{"formula": "C1 Ca1 Mn1", "sg": "P4/nmm, tetragonal", "xc": "r2SCAN meta-GGA", "G [GPa]": 44, "E-modulus [GPa]": 109}
{"formula": "Hf1 Pt6 Zr1", "sg": "P63/mmc, hexagonal", "xc": "r2SCAN meta-GGA", "mass density [g/cc]": 18.47, "ΔE vs. competing phases [meV atom⁻¹]": -2, "atomisation energy per atom [eV per atom]": 6.90, "N(EF) [per eV per atom]": 0.10}
{"formula": "O3 Sr2 Y1", "sg": "Immm, orthorhombic", "xc": "r2SCAN meta-GGA", "incompressibility [GPa]": 110}
{"formula": "Ge5 Te6", "sg": "C2/c, monoclinic", "xc": "r2SCAN meta-GGA", "incompressibility [GPa]": 21}